Relaxed structures from a DFT study of interstitial He at the 1/2⟨110⟩ 60° dislocation in Cu (Fm-3m)

They can include metastable forms and reference structures, such as a clean host or a free molecule. Learned potentials proposed many of the starting structures, and made any amorphous part.

The defect in the dipole's cell (Cu630He), relaxed in PBEsol with the first 423 atoms held:
631
Lattice="38.3183 0 -0.6299 1.134 24.7042 0.6525 0 0 7.559" pbc="T T T"
Cu 37.302 9.267 -0.253
Cu 34.447 11.239 -0.177
Cu 25.798 4.902 -0.086
Cu 21.376 4.965 -0.121
Cu 16.905 5.121 -0.135
Cu 22.924 6.986 -0.073
Cu 27.272 6.958 -0.053
Cu 31.613 7.018 -0.056
Cu 18.603 7.118 -0.092
Cu 35.933 7.139 -0.117
Cu 33.022 9.123 -0.106
Cu 36.321 1.027 0.007
Cu 33.232 2.956 -0.027
Cu 37.722 3.107 0.033
Cu 30.205 4.933 -0.049
Cu 34.618 5.036 -0.019
Cu 24.434 9.028 -0.037
Cu 28.729 9.04 -0.048
Cu 20.152 9.137 -0.045
Cu 1.882 7.311 0.271
Cu 36.044 23.65 0.636
Cu 2.519 1.179 0.718
Cu 0.779 5.183 0.729
Cu 37.773 19.651 0.664
Cu 39.147 21.733 0.676
Cu 3.948 3.23 0.837
Cu 36.519 17.538 0.844
Cu 7.054 1.239 0.867
Cu 38.01 13.446 0.908
Cu 16.083 1.089 0.986
Cu 11.574 1.232 0.953
Cu 8.514 3.272 1.002
Cu 5.376 5.264 1.049
Cu 36.582 11.314 0.997
Cu 35.155 15.408 1.004
Cu 17.604 3.058 1.067
Cu 13.071 3.241 1.051
Cu 19.151 5.034 1.129
Cu 14.624 5.216 1.125
Cu 9.965 5.306 1.124
Cu 38.073 7.225 1.056
Cu 35.164 9.186 1.094
Cu 33.741 13.292 1.095
Cu 34.068 0.947 1.237
Cu 31.001 2.902 1.207
Cu 23.59 4.921 1.154
Cu 28.002 4.907 1.194
Cu 32.408 4.977 1.225
Cu 20.756 7.04 1.176
Cu 25.098 6.959 1.198
Cu 29.444 6.98 1.209
Cu 33.777 7.071 1.185
Cu 16.478 7.215 1.163
Cu 8.213 7.37 1.197
Cu 12.332 7.409 1.169
Cu 26.582 9.021 1.222
Cu 22.288 9.067 1.22
Cu 30.876 9.075 1.191
Cu 18.027 9.23 1.212
Cu 13.807 9.441 1.219
Cu 9.595 9.493 1.25
Cu 32.311 11.181 1.15
Cu 35.471 3.026 1.258
Cu 36.843 5.107 1.274
Cu 5.38 9.435 1.33
Cu 6.79 11.538 1.327
Cu 15.279 11.455 1.26
Cu 11.032 11.574 1.276
Cu 16.753 13.47 1.3
Cu 8.23 13.638 1.325
Cu 12.496 13.624 1.302
Cu 9.696 15.72 1.333
Cu 13.987 15.659 1.337
Cu 6.839 17.767 1.347
Cu 3.883 19.775 1.335
Cu 2.234 23.81 1.326
Cu 4.005 7.338 1.35
Cu 2.533 11.462 1.442
Cu 3.964 13.57 1.393
Cu 1.111 15.571 1.445
Cu 5.401 15.675 1.358
Cu 2.503 17.683 1.365
Cu 11.186 17.778 1.36
Cu 8.288 19.837 1.367
Cu 12.703 19.811 1.406
Cu 5.296 21.849 1.355
Cu 9.753 21.882 1.421
Cu 6.732 23.905 1.412
Cu 1.119 9.351 1.524
Cu 14.21 21.822 1.469
Cu 15.713 23.815 1.548
Cu 11.227 23.913 1.505
Cu 0.26 1.11 1.93
Cu 35.528 19.575 1.856
Cu 36.899 21.653 1.904
Cu 38.3 23.733 1.927
Cu 1.669 3.186 1.986
Cu 38.663 17.619 2.031
Cu 4.785 1.219 2.052
Cu 9.318 1.248 2.18
Cu 13.827 1.177 2.232
Cu 6.231 3.251 2.2
Cu 3.078 5.236 2.17
Cu 38.716 11.397 2.162
Cu 37.29 15.494 2.156
Cu 15.343 3.156 2.32
Cu 10.794 3.279 2.294
Cu 37.302 9.267 2.267
Cu 34.447 11.239 2.343
Cu 35.876 13.363 2.262
Cu 25.798 4.902 2.434
Cu 21.376 4.965 2.399
Cu 16.905 5.121 2.384
Cu 7.662 5.286 2.365
Cu 12.299 5.29 2.387
Cu 22.924 6.986 2.447
Cu 18.603 7.118 2.427
Cu 35.933 7.139 2.403
Cu 14.389 7.326 2.424
Cu 10.282 7.41 2.438
Cu 33.022 9.123 2.414
Cu 36.321 1.027 2.526
Cu 33.232 2.956 2.492
Cu 30.205 4.933 2.47
Cu 34.618 5.036 2.501
Cu 27.272 6.958 2.466
Cu 31.613 7.018 2.463
Cu 6.117 7.343 2.503
Cu 24.434 9.028 2.483
Cu 28.729 9.04 2.472
Cu 20.152 9.137 2.475
Cu 15.915 9.339 2.473
Cu 7.49 9.461 2.54
Cu 11.7 9.499 2.49
Cu 17.398 11.351 2.517
Cu 13.156 11.537 2.525
Cu 37.722 3.107 2.552
Cu 4.665 11.505 2.634
Cu 8.911 11.566 2.556
Cu 6.098 13.609 2.611
Cu 10.362 13.648 2.569
Cu 14.627 13.561 2.56
Cu 7.548 15.706 2.6
Cu 11.843 15.705 2.593
Cu 4.669 17.732 2.61
Cu 13.359 17.744 2.632
Cu 9.011 17.784 2.611
Cu 1.675 19.72 2.579
Cu 6.086 19.815 2.609
Cu 10.493 19.836 2.647
Cu 3.066 21.799 2.589
Cu 7.524 21.876 2.647
Cu 4.482 23.87 2.623
Cu 3.256 9.406 2.669
Cu 1.828 13.517 2.715
Cu 3.254 15.63 2.651
Cu 14.919 19.76 2.68
Cu 11.98 21.866 2.709
Cu 8.982 23.918 2.724
Cu 1.882 7.311 2.79
Cu 13.468 23.881 2.791
Cu 2.519 1.179 3.238
Cu 0.779 5.183 3.249
Cu 37.773 19.651 3.183
Cu 39.147 21.733 3.195
Cu 36.044 23.65 3.156
Cu 7.054 1.239 3.387
Cu 3.948 3.23 3.357
Cu 38.01 13.446 3.427
Cu 36.519 17.538 3.364
Cu 16.083 1.089 3.505
Cu 11.574 1.232 3.472
Cu 8.514 3.272 3.521
Cu 36.582 11.314 3.517
Cu 35.155 15.408 3.524
Cu 17.604 3.058 3.587
Cu 13.071 3.241 3.571
Cu 19.151 5.034 3.649
Cu 14.624 5.216 3.644
Cu 5.376 5.264 3.569
Cu 9.965 5.306 3.644
Cu 38.073 7.225 3.576
Cu 35.164 9.186 3.614
Cu 33.741 13.292 3.615
Cu 31.001 2.902 3.727
Cu 23.59 4.921 3.674
Cu 28.002 4.907 3.713
Cu 32.408 4.977 3.744
Cu 20.756 7.04 3.696
Cu 25.098 6.959 3.718
Cu 29.444 6.98 3.729
Cu 33.777 7.071 3.705
Cu 16.478 7.215 3.683
Cu 8.213 7.37 3.717
Cu 12.332 7.409 3.689
Cu 26.582 9.021 3.741
Cu 22.288 9.067 3.739
Cu 30.876 9.075 3.711
Cu 18.027 9.23 3.732
Cu 13.807 9.441 3.739
Cu 32.311 11.181 3.669
Cu 34.068 0.947 3.757
Cu 35.471 3.026 3.777
Cu 36.843 5.107 3.793
Cu 5.38 9.435 3.849
Cu 9.595 9.493 3.769
Cu 6.79 11.538 3.847
Cu 15.279 11.455 3.779
Cu 11.032 11.574 3.796
Cu 16.753 13.47 3.819
Cu 8.23 13.638 3.844
Cu 12.496 13.624 3.822
Cu 2.234 23.81 3.846
Cu 4.005 7.338 3.87
Cu 3.964 13.57 3.913
Cu 5.401 15.675 3.878
Cu 9.696 15.72 3.853
Cu 13.987 15.659 3.857
Cu 2.503 17.683 3.885
Cu 6.839 17.767 3.866
Cu 11.186 17.778 3.88
Cu 3.883 19.775 3.854
Cu 8.288 19.837 3.887
Cu 12.703 19.811 3.925
Cu 5.296 21.849 3.875
Cu 9.753 21.882 3.941
Cu 6.732 23.905 3.932
Cu 1.119 9.351 4.043
Cu 2.533 11.462 3.961
Cu 1.111 15.571 3.965
Cu 14.21 21.822 3.989
Cu 11.227 23.913 4.024
Cu 15.713 23.815 4.068
Cu 0.26 1.11 4.449
Cu 35.528 19.575 4.376
Cu 36.899 21.653 4.424
Cu 38.3 23.733 4.447
Cu 1.669 3.186 4.505
Cu 38.663 17.619 4.55
Cu 4.785 1.219 4.571
Cu 9.318 1.248 4.7
Cu 6.231 3.251 4.719
Cu 3.078 5.236 4.69
Cu 38.716 11.397 4.681
Cu 37.29 15.494 4.676
Cu 13.827 1.177 4.751
Cu 15.343 3.156 4.84
Cu 10.794 3.279 4.814
Cu 37.302 9.267 4.786
Cu 35.876 13.363 4.781
Cu 21.376 4.965 4.919
Cu 16.905 5.121 4.904
Cu 7.662 5.286 4.885
Cu 12.299 5.29 4.907
Cu 18.603 7.118 4.947
Cu 35.933 7.139 4.922
Cu 14.389 7.326 4.943
Cu 33.022 9.123 4.934
Cu 34.447 11.239 4.862
Cu 36.321 1.027 5.046
Cu 33.232 2.956 5.012
Cu 25.798 4.902 4.953
Cu 30.205 4.933 4.99
Cu 34.618 5.036 5.02
Cu 22.924 6.986 4.966
Cu 27.272 6.958 4.986
Cu 31.613 7.018 4.983
Cu 6.117 7.343 5.022
Cu 10.282 7.41 4.958
Cu 24.434 9.028 5.003
Cu 28.729 9.04 4.992
Cu 20.152 9.137 4.994
Cu 15.915 9.339 4.992
Cu 11.7 9.499 5.01
Cu 17.398 11.351 5.037
Cu 13.156 11.537 5.045
Cu 37.722 3.107 5.072
Cu 7.49 9.461 5.06
Cu 8.911 11.566 5.076
Cu 6.098 13.609 5.131
Cu 10.362 13.648 5.089
Cu 14.627 13.561 5.08
Cu 7.548 15.706 5.12
Cu 11.843 15.705 5.113
Cu 4.669 17.732 5.129
Cu 9.011 17.784 5.13
Cu 1.675 19.72 5.099
Cu 6.086 19.815 5.129
Cu 3.066 21.799 5.109
Cu 4.482 23.87 5.142
Cu 3.256 9.406 5.188
Cu 4.665 11.505 5.153
Cu 1.828 13.517 5.234
Cu 3.254 15.63 5.17
Cu 13.359 17.744 5.151
Cu 10.493 19.836 5.167
Cu 14.919 19.76 5.199
Cu 7.524 21.876 5.167
Cu 11.98 21.866 5.229
Cu 8.982 23.918 5.244
Cu 1.882 7.311 5.31
Cu 13.468 23.881 5.311
Cu 37.773 19.651 5.703
Cu 39.147 21.733 5.715
Cu 36.044 23.65 5.675
Cu 2.519 1.179 5.758
Cu 0.779 5.183 5.768
Cu 7.054 1.239 5.907
Cu 3.948 3.23 5.877
Cu 38.01 13.446 5.947
Cu 36.519 17.538 5.883
Cu 16.083 1.089 6.025
Cu 11.574 1.232 5.992
Cu 8.514 3.272 6.041
Cu 36.582 11.314 6.036
Cu 35.155 15.408 6.043
Cu 17.604 3.058 6.107
Cu 13.071 3.241 6.09
Cu 5.376 5.264 6.088
Cu 38.073 7.225 6.096
Cu 35.164 9.186 6.133
Cu 33.741 13.292 6.134
Cu 31.001 2.902 6.247
Cu 23.59 4.921 6.194
Cu 28.002 4.907 6.233
Cu 19.151 5.034 6.168
Cu 14.624 5.216 6.164
Cu 9.965 5.306 6.164
Cu 20.756 7.04 6.215
Cu 25.098 6.959 6.237
Cu 29.444 6.98 6.249
Cu 33.777 7.071 6.224
Cu 16.478 7.215 6.202
Cu 8.213 7.37 6.236
Cu 12.332 7.409 6.209
Cu 30.876 9.075 6.231
Cu 32.311 11.181 6.189
Cu 34.068 0.947 6.277
Cu 35.471 3.026 6.297
Cu 32.408 4.977 6.264
Cu 36.843 5.107 6.313
Cu 26.582 9.021 6.261
Cu 22.288 9.067 6.259
Cu 18.027 9.23 6.251
Cu 13.807 9.441 6.258
Cu 9.595 9.493 6.289
Cu 15.279 11.455 6.299
Cu 11.032 11.574 6.316
Cu 16.753 13.47 6.339
Cu 12.496 13.624 6.342
Cu 4.005 7.338 6.389
Cu 5.38 9.435 6.369
Cu 6.79 11.538 6.367
Cu 3.964 13.57 6.433
Cu 8.23 13.638 6.364
Cu 5.401 15.675 6.397
Cu 9.696 15.72 6.373
Cu 13.987 15.659 6.377
Cu 2.503 17.683 6.404
Cu 6.839 17.767 6.386
Cu 11.186 17.778 6.4
Cu 3.883 19.775 6.374
Cu 8.288 19.837 6.406
Cu 12.703 19.811 6.445
Cu 5.296 21.849 6.395
Cu 2.234 23.81 6.365
Cu 2.533 11.462 6.481
Cu 1.111 15.571 6.484
Cu 14.21 21.822 6.509
Cu 9.753 21.882 6.461
Cu 6.732 23.905 6.452
Cu 11.227 23.913 6.544
Cu 1.119 9.351 6.563
Cu 15.713 23.815 6.588
Cu 35.528 19.575 6.895
Cu 36.899 21.653 6.944
Cu 0.26 1.11 6.969
Cu 1.669 3.186 7.025
Cu 38.3 23.733 6.966
Cu 4.785 1.219 7.091
Cu 38.663 17.619 7.07
Cu 9.318 1.248 7.22
Cu 6.231 3.251 7.239
Cu 3.078 5.236 7.209
Cu 38.716 11.397 7.201
Cu 37.29 15.494 7.196
Cu 13.827 1.177 7.271
Cu 10.794 3.279 7.334
Cu 35.876 13.363 7.301
Cu 15.343 3.156 7.359
Cu 7.662 5.286 7.405
Cu 12.299 5.29 7.426
Cu 6.117 7.343 7.542
Cu 14.389 7.326 7.463
Cu 10.282 7.41 7.478
Cu 15.915 9.339 7.512
Cu 11.7 9.499 7.53
Cu 7.49 9.461 7.58
Cu 17.398 11.351 7.556
Cu 13.156 11.537 7.565
Cu 8.911 11.566 7.595
Cu 10.362 13.648 7.61
Cu 14.627 13.561 7.599
Cu 7.548 15.706 7.64
Cu 11.843 15.705 7.633
Cu 4.669 17.732 7.649
Cu 1.675 19.72 7.619
Cu 6.086 19.815 7.648
Cu 3.066 21.799 7.628
Cu 3.256 9.406 7.708
Cu 4.665 11.505 7.673
Cu 6.098 13.609 7.651
Cu 3.254 15.63 7.69
Cu 13.359 17.744 7.671
Cu 9.011 17.784 7.651
Cu 10.493 19.836 7.686
Cu 14.919 19.76 7.72
Cu 7.524 21.876 7.688
Cu 11.98 21.866 7.75
Cu 4.482 23.87 7.662
Cu 1.828 13.517 7.754
Cu 8.982 23.918 7.763
Cu 13.468 23.881 7.83
Cu 18.337 1 -0.263
Cu 22.832 0.845 -0.221
Cu 19.853 2.973 -0.181
Cu 27.331 0.836 -0.143
Cu 31.825 0.889 -0.054
Cu 24.318 2.866 -0.141
Cu 28.775 2.874 -0.08
Cu 30.177 11.135 -0.064
Cu 31.61 13.239 -0.094
Cu 25.912 11.083 -0.017
Cu 21.644 11.161 -0.005
Cu 23.117 13.184 0.027
Cu 27.366 13.163 -0.008
Cu 28.792 15.271 0.002
Cu 30.189 17.385 0.016
Cu 24.585 15.212 0.056
Cu 26.053 17.26 0.092
Cu 21.858 17.385 0.126
Cu 23.357 19.36 0.223
Cu 28.755 19.462 0.218
Cu 25.579 21.553 0.319
Cu 22.463 23.549 0.332
Cu 30.123 21.508 0.41
Cu 27.022 23.525 0.412
Cu 33.263 19.517 0.453
Cu 31.541 23.541 0.538
Cu 34.648 21.577 0.594
Cu 20.588 0.912 1.015
Cu 25.075 0.819 1.075
Cu 22.09 2.905 1.096
Cu 26.545 2.857 1.149
Cu 29.575 0.848 1.165
Cu 28.046 11.101 1.226
Cu 29.486 13.201 1.218
Cu 30.902 15.302 1.204
Cu 32.287 17.395 1.15
Cu 23.776 11.103 1.252
Cu 19.517 11.247 1.256
Cu 25.243 13.149 1.275
Cu 20.992 13.263 1.294
Cu 26.692 15.22 1.302
Cu 22.466 15.273 1.33
Cu 18.244 15.484 1.343
Cu 28.092 17.371 1.338
Cu 23.962 17.28 1.361
Cu 19.776 17.502 1.396
Cu 15.515 17.677 1.382
Cu 17.103 19.686 1.432
Cu 26.564 19.428 1.519
Cu 21.414 19.516 1.501
Cu 23.201 21.483 1.512
Cu 18.674 21.673 1.492
Cu 30.985 19.481 1.553
Cu 27.842 21.493 1.602
Cu 24.718 23.502 1.634
Cu 20.209 23.643 1.57
Cu 29.272 23.515 1.729
Cu 32.383 21.523 1.769
Cu 33.791 23.582 1.857
Cu 34.4 17.444 2.236
Cu 22.832 0.844 2.302
Cu 18.337 1.003 2.256
Cu 19.852 2.975 2.338
Cu 27.318 0.818 2.377
Cu 24.318 2.865 2.379
Cu 28.771 2.868 2.44
Cu 31.611 13.237 2.425
Cu 33.027 15.338 2.374
Cu 31.819 0.886 2.466
Cu 25.913 11.084 2.503
Cu 30.178 11.135 2.455
Cu 21.644 11.162 2.515
Cu 23.117 13.187 2.548
Cu 27.367 13.165 2.514
Cu 28.791 15.28 2.52
Cu 30.179 17.388 2.538
Cu 18.875 13.368 2.558
Cu 24.58 15.218 2.578
Cu 20.362 15.387 2.599
Cu 16.122 15.579 2.602
Cu 26 17.318 2.604
Cu 21.901 17.407 2.642
Cu 17.659 17.597 2.651
Cu 23.973 19.42 2.662
Cu 28.736 19.458 2.748
Cu 19.286 19.609 2.715
Cu 16.437 21.758 2.743
Cu 25.5 21.431 2.792
Cu 20.915 21.594 2.768
Cu 17.957 23.737 2.819
Cu 30.101 21.497 2.933
Cu 26.985 23.473 2.935
Cu 22.464 23.551 2.853
Cu 33.271 19.515 2.97
Cu 34.65 21.578 3.113
Cu 31.527 23.533 3.059
Cu 20.587 0.915 3.533
Cu 25.071 0.81 3.593
Cu 22.09 2.904 3.616
Cu 29.563 0.838 3.685
Cu 26.542 2.852 3.667
Cu 28.046 11.1 3.745
Cu 29.486 13.202 3.736
Cu 30.904 15.298 3.72
Cu 32.289 17.39 3.664
Cu 23.777 11.104 3.772
Cu 19.519 11.25 3.775
Cu 25.245 13.151 3.793
Cu 20.994 13.27 3.814
Cu 26.686 15.244 3.813
Cu 22.47 15.288 3.85
Cu 18.249 15.489 3.862
Cu 23.962 17.307 3.894
Cu 28.068 17.38 3.859
Cu 19.799 17.512 3.908
Cu 15.515 17.677 3.901
Cu 21.588 19.521 3.947
Cu 26.278 19.406 3.952
Cu 17.1 19.69 3.953
Cu 23.209 21.482 4.023
Cu 18.663 21.683 4.014
Cu 31.017 19.479 4.066
Cu 27.784 21.429 4.127
Cu 24.724 23.479 4.145
Cu 20.204 23.652 4.091
Cu 29.241 23.49 4.248
Cu 32.388 21.526 4.285
Cu 33.793 23.583 4.375
Cu 22.832 0.843 4.818
Cu 18.337 1.001 4.778
Cu 34.399 17.445 4.756
Cu 27.313 0.816 4.895
Cu 24.317 2.866 4.897
Cu 19.853 2.974 4.858
Cu 31.611 13.237 4.946
Cu 33.025 15.339 4.895
Cu 31.822 0.888 4.984
Cu 28.77 2.868 4.958
Cu 25.912 11.084 5.023
Cu 30.178 11.135 4.975
Cu 21.644 11.162 5.034
Cu 27.367 13.165 5.027
Cu 28.793 15.274 5.033
Cu 30.192 17.375 5.044
Cu 23.116 13.187 5.065
Cu 18.874 13.367 5.077
Cu 24.579 15.217 5.095
Cu 20.361 15.386 5.118
Cu 16.122 15.579 5.12
Cu 25.999 17.308 5.159
Cu 21.893 17.407 5.162
Cu 17.661 17.597 5.164
Cu 23.847 19.412 5.181
Cu 28.816 19.45 5.215
Cu 19.299 19.607 5.203
Cu 25.494 21.408 5.335
Cu 20.916 21.594 5.265
Cu 16.436 21.758 5.265
Cu 17.957 23.737 5.343
Cu 30.123 21.507 5.449
Cu 26.974 23.471 5.449
Cu 22.462 23.555 5.367
Cu 33.27 19.517 5.493
Cu 34.65 21.578 5.632
Cu 31.537 23.539 5.576
Cu 25.069 0.819 6.11
Cu 20.588 0.911 6.054
Cu 22.09 2.904 6.135
Cu 29.576 0.85 6.203
Cu 26.542 2.857 6.186
Cu 30.902 15.3 6.242
Cu 32.289 17.394 6.187
Cu 23.776 11.103 6.29
Cu 28.045 11.101 6.264
Cu 19.517 11.246 6.295
Cu 25.244 13.148 6.312
Cu 29.485 13.201 6.256
Cu 20.99 13.262 6.333
Cu 26.694 15.217 6.325
Cu 26.71 19.392 6.341
Cu 22.461 15.27 6.37
Cu 18.244 15.484 6.381
Cu 23.941 17.278 6.422
Cu 28.111 17.346 6.365
Cu 19.777 17.501 6.424
Cu 15.516 17.677 6.42
Cu 21.445 19.509 6.421
Cu 17.105 19.686 6.469
Cu 23.191 21.484 6.537
Cu 18.675 21.673 6.531
Cu 30.999 19.483 6.594
Cu 27.845 21.497 6.647
Cu 20.21 23.642 6.612
Cu 24.714 23.489 6.658
Cu 32.391 21.528 6.806
Cu 29.276 23.518 6.765
Cu 33.795 23.584 6.895
Cu 34.399 17.446 7.276
Cu 33.025 15.34 7.415
He 25.098 19.477 7.416
Cu 18.873 13.365 7.597
Cu 20.355 15.38 7.639
Cu 16.121 15.578 7.64
Cu 17.656 17.593 7.687
Cu 19.287 19.599 7.734
Cu 20.926 21.575 7.794
Cu 16.44 21.756 7.784
Cu 17.959 23.734 7.861
